Y4RhSe2S in P2/m by r2SCAN (remark: metallic, and in good metals electrons carry most of the heat) -> bulk/shear modulus ratio 1.89, longitudinal sound velocity 4.73 km s⁻¹, shear wave velocity 2.64 km s⁻¹, mean acoustic wave velocity 2.93 km s⁻¹, characteristic Debye temperature Θ 305 K, theoretical minimum κ_L 0.68 W/(m K)
Sr3GaAlSi2 in Imm2 by r2SCAN -> average Bader volume per Sr atom 21.5 Å3, average Bader volume per Ga atom 28.9 Å3, average Bader volume per Al atom 17.0 Å3, average Bader volume per Si atom 40.8 Å3
Sc4HfNi5 in P4/mmm by r2SCAN -> reflection dip wavelength λ_dip 570 nm, reflectance R(λ_dip) 33 %
cubic YMg₁₆Al₁₂ in I4̄3m, #217 by r2SCAN -> orbital-resolved DOS at E_F for Y 4d (eV⁻¹ per Y atom) 0.67, orbital-resolved DOS at E_F for Al 3p (eV⁻¹ per Al atom) 0.33
Sc5Mg4Pt4 in I4/m by r2SCAN -> spectral width of the hyperbolic regime 0.00 eV, average interband ε₂ between 800 and 2500 nm 39
triclinic Y₆FeBr₁₀ in P1̄, #2 by r2SCAN+rVV10 -> volume per atom 30.1 Å3/atom
triclinic Lu₃CuO₆ in P1̄, #2 by r2SCAN -> mean atoms-in-molecules (AIM) charge on Lu 2.20 e, mean atoms-in-molecules (AIM) charge on Cu 1.26 e, mean atoms-in-molecules (AIM) charge on O -1.31 e
orthorhombic Ba₂InSbSe₅ in Cmc2₁, #36 by r2SCAN+rVV10 -> pressure derivative of the band gap -6.9 meV/GPa, calculated bandgap volume deformation potential α_V 0.28 eV, calculated logarithmic volume derivative of the minimum direct bandgap -0.51 eV, bulk modulus B 41.0 GPa
monoclinic Nb₂PdSe₂S₄ in C2/m, #12 by r2SCAN+rVV10 -> calculated bandgap energy 0.00 eV
orthorhombic Sr₂C₃ in Fdd2, #43 by r2SCAN -> conduction-band effective mass along c 1.0 mₑ, effective electron mass in the b direction 1.4 mₑ, conduction-band effective mass along a 2.3 mₑ
monoclinic MgZnS₂ in Cm, #8 by r2SCAN -> pressure derivative of the band gap 65.1 meV/GPa, calculated bandgap volume deformation potential α_V -4.43 eV, calculated logarithmic volume derivative of the minimum direct bandgap -4.43 eV, bulk modulus B 68.0 GPa
monoclinic CoSe₅ in P2/m, #10 by r2SCAN -> 3d-projected electron count per Co site in the occupied bands 7.8, barycentre of the filled part of the Co 3d band referenced to the Fermi energy -1.83 eV, 4p-projected electron count per Se site in the occupied bands 4.1, barycentre of the filled part of the Se 4p band referenced to the Fermi energy -3.34 eV